Simulation summary

threefold-coordinated Ge with a dangling bond, bonded to two Ge and one Si, near the interface of SiO$_2$ on strain-relaxed Si$_{0.25}$Ge$_{0.75}$(001), in the Si$_{0.25}$Ge$_{0.75}$, 0.5 Å away from interface 2
functional: HSE06
remark: one site in one model; one charge is only metastable; this method failed its lab check on Si and SiC
energy of the +1/0 transition level relative to the valence-band edge of Si$_{0.25}$Ge$_{0.75}$: -0.40 eV